According to ωB97M-V//ωB97X-D3(BJ), NbCl⁺ → Nb⁺ + Cl in the gas phase (remark: not checked against measurements; an atom's spin-orbit lowering may be too small) has an energy change on dissociation at 0 K of 3.95 eV.
According to r2SCAN+rVV10//rev-vdW-DF2, NH adsorbed on N/Ti-terminated TiN(100) (A = 1.07 nm²) (remark: not checked against measurements; the surface itself rearranges) has an E_form per adsorbate (mean, 8.4 nm⁻², reference states NH3(g), H2(g)) of 0.85 eV and an E_form per adsorbate (mean, 9.3 nm⁻², reference states NH3(g), H2(g)) of 0.89 eV.
According to HSE06 on r2SCAN+rVV10 geometries, polar orthorhombic HfO2 (space group 29) with cation-site Ca at 3.12% and compensating O vacancies on 1.56% of the O sublattice ((111) layer under equibiaxial strain of 0%, one Hf31CaO63 special quasi-random cell, domain-wall-free switching with interchange of spacer and polar sublayers) (remark: not checked against measurements; may be too low, as this method's own top may lie elsewhere; another path to the same state is lower) has an energy barrier to polarisation reversal, ΔE_b of 61.4 meV per formula unit.
At the r2SCAN meta-GGA level, an N dangling bond (backed by two Si) near the interface of Si3N4 on the polar faces of GaN (3.3 Å into the amorphous Si3N4 from interface 2, the N face, (000-1), of GaN against Si3N4, total charge 0, reaction: N-H → bare N + H on a nearby anion) (remark: one path at one site in one model; the reactants have a lower arrangement; not checked against measurements) shows an energy of the initial state relative to the neutral passivated site alone of 0.31 eV.
According to a collision-limit estimate on r2SCAN-D4//PBE0-D3(BJ), the gas-phase reaction TiCl2(OH)2 → TiCl(OH)2 + Cl (remark: not checked against measurements) has a log10 of the upper-bound first-order rate constant (s⁻¹) in the high-pressure limit at 200 °C of -29.6, a log10 of the upper-bound first-order rate constant (s⁻¹) in the high-pressure limit at 300 °C of -21.5 and a log10 of the upper-bound first-order rate constant (s⁻¹) in the high-pressure limit at 400 °C of -15.8.
According to transition-state theory on r2SCAN+rVV10, the reaction CoCp2 → Co(C5H5)* + C5H5* (CoCp2 = bis(cyclopentadienyl)cobalt) on Cu2O(100) surface bearing 5.6 bridging OH groups per nm², representing the native oxide of copper (1.43 nm² supercell, gas pressure 10 Pa) (remark: this method missed its lab check on sticking probabilities; a higher saddle may lie on the way; a lower path may exist; a spin crossing wasn't calculated; its electronic state is in doubt; with estimated vibrations) has a log10 A (s⁻¹), reaction from the adsorbed state, 250 °C of 11.9 and a log k (base 10, k in s⁻¹) for the surface reaction from the adsorbed state at 250 °C of -5.6.
According to r2SCAN meta-GGA, a Zn atom (bonded to 5 O; 3.04 Å from the defect) at an O vacancy (charge +2; the missing O was bonded to 2 In and 2 Zn; nearest metals In at 2.2 Å, In at 2.3 Å, Zn at 2.4 Å, Zn at 2.8 Å and Zn at 3.0 Å) in amorphous In-Ga-Zn oxide (In:Ga:Zn = 3:1:1) (remark: such values missed their lab check; a learned potential made the glass) has a C_Q (e²qQ/h) of ⁶⁷Zn of -23.6 MHz and a quadrupolar asymmetry parameter η_Q of 0.78.
At the B2GP-PLYP-D3(BJ)//ωB97X-D3(BJ) level, the gas-phase dissociative electron attachment e⁻ + TaCl4(StBu) → TaCl4 + StBu⁻ (remark: not checked against measurements) shows a reaction threshold energy from thermochemistry at 0 K of 1.00 eV.
According to r2SCAN+rVV10 with HSE06 band edges, an Ar interstitial (Ar_i) in As1 In1 (remark: a lower state may be missing; this method missed its lab check) has an only stable charge state of 0.00 e.
According to HSE06-D3(BJ) on r2SCAN+rVV10 geometries, one NO molecule on free-standing monolayer h-BN with a triangular nine-atom hole (six B and three N) whose 9 rim atoms each carry one H (in its physisorption well on the way in) has a total spin magnetic moment of 1 μ_B and a theoretical gap between the highest occupied and lowest unoccupied states at Γ for a sheet supercell of 96 atoms of 2.80 eV.
According to r2SCAN+rVV10, the reaction Sn* + TiCl4(g) → [1 Ti in Sn's place]* + SnCl4(g) at a top Sn atom (originally bonded to 5 O) on clean SnO2(110) (rutile) (cell area 1.29 nm²) (remark: not checked against measurements; sensitive to the slab's thickness) has a conversion reaction energy of -0.59 eV.
At the optB88-vdW//r2SCAN+rVV10 level, the reaction O-H* + Si2H6 → O-SiH3* + SiH4 on OH-terminated amorphous SiO2 (4.1 OH nm⁻²) (supercell area of 1.45 nm²) (remark: not checked against measurements; one patch of a glass that a learned potential made; the slab has a lower form) shows a ΔE_rxn (separated reactants → separated products) of -1.20 eV.
At the harmonic transition-state theory on r2SCAN+rVV10//rev-vdW-DF2 level, the reaction Rh(CH3)F5* + H* → RhF5* + CH4* on Rh(111) (remark: the same calculation in rev-vdW-DF2 missed its lab check on barriers; may be too high, as its change with spin is borrowed; the saddle is only one stage's, and another may be higher; a much lower path may exist; DFT didn't follow the whole path; the slab's lower magnetic state isn't used) shows a base-10 logarithm of the per-site reverse rate constant in s⁻¹ at 300 °C and unit coverages of -5.4.
According to harmonic transition-state theory on r2SCAN+rVV10//rev-vdW-DF2, BN* → B* + N* on Si-terminated CoSi2(111) (remark: the same calculation in rev-vdW-DF2 missed its lab check on barriers; the surface itself rearranges; the saddle has no imaginary mode on a rigid slab) has a base-10 logarithm of the per-site reverse rate constant in s⁻¹ at 300 °C and unit coverages of 6.5.
According to transition-state theory on rev-vdW-DF2//r2SCAN+rVV10, the reaction N-H* + hexyne → N-(hexyne·H)* (hexyne = 3-hexyne) on amorphous Si3N4 with surface densities of 4.3 NH2 and 4.3 NH per nm² (1.16 nm² supercell, gas pressure 10 Pa) (remark: this method missed its lab check on sticking probabilities; its edge-sharing tetrahedra may be unusually reactive; one patch of a glass that a learned potential made; the slab has a lower form) has a k_B T² d ln k/dT for the reaction from the adsorbed state at 250 °C of 1.77 eV, a log k (base 10, k in s⁻¹) for the surface reaction from the adsorbed state at 250 °C of -6.0, a log10 k_r (reverse reaction, k_r in s⁻¹) at 250 °C of -11.1 and a log10 of the reactive uptake coefficient at 250 °C of -17.2.
According to LAK, Ca1 Ge2 Ru2 (space group I4/mmm) (crystal structure from r2SCAN) has a specific Sharvin conductance, (001) plane of 0.189 ×10¹⁵ S/m², a specific Sharvin conductance, (100) plane of 0.350 ×10¹⁵ S/m², a specific Sharvin conductance, (110) plane of 0.340 ×10¹⁵ S/m², a specific Sharvin conductance, (101) plane of 0.341 ×10¹⁵ S/m² and a specific Sharvin conductance, (111) plane of 0.337 ×10¹⁵ S/m².
According to r2SCAN molecular dynamics, a primary knock-on silicon atom in Si (space group Fd-3m) (PKA bonded to 4 Si, 144-atom supercell, T = 0 K, recoil about 3° off [221] and 19° from the direction to a bonded neighbor, impact parameter 0.8 Å with the Si atom 2.2 Å ahead, single trajectory at a PKA energy of 15.7 eV) has a potential energy relative to the perfect crystal at 37.65 fs of 7.95 eV, a potential energy relative to the perfect crystal at 55.36 fs of 11.49 eV and a potential energy relative to the perfect crystal at 86.27 fs of 13.62 eV.
According to r2SCAN meta-GGA, a Zn atom (neighbours O at 2.01, 2.06, 2.07, 2.10 and 2.46 Å; nearest metal In at 3.05 Å; 1.76 Å from the defect) at an O vacancy (charge +1; the missing O was bonded to 2 In and 2 Zn; nearest metals Zn at 1.8 Å, In at 2.0 Å, Zn at 2.1 Å, In at 2.4 Å and Ga at 3.4 Å) in amorphous InGaZnO4 cooled from the melt at 270 K/ps (remark: a learned potential made the glass; it may ionize in a larger cell; this form is never the stable one in HSE06) has a s-orbital spin population in the atom's PAW sphere of 0.015 electrons, a n_p↑ − n_p↓ within the atomic PAW sphere of 0.011 electrons and a d-projected spin population within the atomic PAW sphere of 0.010 electrons.
At the GGA-PBEsol level, monoclinic (P21/c) ZrO2 with Sc on 6.25% of the cation sites and compensating vacancies on 1.56% of the O sites (clamped to the polar phase's (111) plane at +1% biaxial strain, in its own lowest orientation, one quasi-random Zr30Sc2O63 cell) (remark: not checked against measurements) shows a shortest pseudocubic lattice parameter of 4.943 Å, a middle pseudocubic lattice parameter of 5.091 Å and a max(a_pc, b_pc, c_pc) of 5.308 Å.
At the r2SCAN with HSE06 band edges level, P on Al's site in YAG (Y3Al5O12) (space group Ia-3d) (on the 24d site with 4 O neighbours at a mean 1.77 Å) (remark: the host's gap may be too narrow) shows a transition level (2+/0) above E_v of 5.15 eV and a transition level (2+/0) below E_c of 1.10 eV.
According to PBE0-D3(BJ), gaseous Ni(MeCp)2 has a shortest Ni-C distance, centre to ligand of 2.175 Å, a r_max(Ni–C), central atom to ligand of 2.187 Å, an intrinsic atomic orbital charge on the central Ni of 1.16 e and a q_Bader(Ni), central atom of 0.84 e.
According to r2SCAN+rVV10 on rescaled r2SCAN geometries, P trapped at a vacancy of Al in TiAl (space group P4/mmm) (P next to 8 Ti and 4 Al, including the vacancy's formation, P taken from PH3 with release of H2, removed Al referred to the pure element) (remark: not checked against measurements; run without spin, though r2SCAN would give the crystal moments) has an energy of solution ΔE_sol (ZPE not included) of -0.70 eV and a dissolution energy with r2SCAN zero-point correction of -0.91 eV.
According to PBE0-D3(BJ), gaseous AuCl has a total dipole moment of 3.75 D, an ε_HOMO of -8.01 eV, a theoretical HOMO–LUMO gap of 4.24 eV, a ZPE of 2.2 kJ mol⁻¹, a S°_298 of 252 J/(mol K) and an ω of the strongest IR band (harmonic) of 371 1/cm.
At the r2SCAN+rVV10 level, adsorbed TiCl4 on amorphous Al2O3 at an OH coverage of 7.2 groups per nm² (molecularly adsorbed at 0.90 per nm²) (remark: one small patch, and a learned potential made the glass; the surface is metastable, as it has a lower form) shows a shortest bond from adsorbate Ti to surface O of 2.12 Å and a largest Ti-Cl bond length change upon adsorption of 0.136 Å.
Measurements on ZrAl3 (phase not stated) find a work function of 3.31 eV (1400 K, approximate). According to rev-vdW-DF2, the (101) surface of ZrAl3 (space group I4/mmm) (outer planes as cut: Zr/Al/Zr/Al at depths of 0.0/0.5/0.9/1.4 Å, axes: 4.0 × 4.0 × 17.3 Å) (remark: not checked against measurements) has a work function of 3.59 eV.
At the ωB97M-V//ωB97X-D3(BJ) level, the electron-induced dipolar dissociation of gaseous MnI(CO)4 into I⁻ and Mn(CO)4⁺ (remark: not checked against measurements; far from the other functionals; a ground state's spin is unsure) shows a reaction threshold energy from thermochemistry at 0 K of 6.41 eV.
According to rev-vdW-DF2, the reaction Ru(PF2)(PF3)* → Ru(PF3)* + PF2* on Ru(0001) (remark: this method puts whole depositions too far uphill; a bond is so stretched that an adsorbate may be little more than its pieces; a ligand is bound by another atom than usual) has a reaction energy with each species adsorbed separately of -0.07 eV.
At the r2SCAN on r2SCAN+rVV10 geometries level, the 180° domain wall on (10-10) in wurtzite Ga0.917Y0.083N (the zigzag inversion boundary IDB*, one random arrangement of 216 sites) (remark: not checked against measurements) shows a domain wall energy density of 245 mJ/m² and a mean E_b for domain wall motion by one step, wall kept flat of 519 mJ/m².
According to PBE0-D3(BJ), the gas-phase reaction Co(EtCp)2 → Co(EtCp)(CH3) + cyclo[C(CH2)CHCHCHCH] (remark: the same calculation in ωB97M-V missed its lab check on main-group barriers; the saddle lies below the separated products; a ground state's spin is unsure; a bond opens before this saddle, over an unknown barrier; the products need a change of spin) has a one-step enthalpy of activation, 298 K of 252.0 kJ mol⁻¹ and a S(TS) − S(reactants) at 298 K and 1 bar, single step of 9 J/(mol K).
At the r2SCAN meta-GGA level, a random hcp Ru0.917W0.083 alloy shows a lattice constant a of 2.717 Å, a lattice constant c of 4.285 Å, a ⟨d(Ru-Ru)⟩ of 2.684 Å, a mean Ru-W bond distance of 2.694 Å and a ⟨d(W-W)⟩ of 2.753 Å.
At the r2SCAN meta-GGA level, Na migration by the interstitial mechanism in bixbyite In2O3 (space group Ia-3) (path: the lowest for long-range travel, charge +1) (remark: not checked against measurements) shows a migration barrier of 1.23 eV.
At the DFT-LDA level, wurtzite-type Al0.67Sc0.33N with lanthanum substituted on 16.7% of the cation sites ((0001) film, biaxial strain ε = +3%, one Al24Sc16La8N48 quasirandom cell, lowest-lying unconstrained +P to −P path found, 48 f.u.) (remark: not checked against measurements) shows an energy barrier to polarisation reversal, ΔE_b of 22.2 meV per formula unit.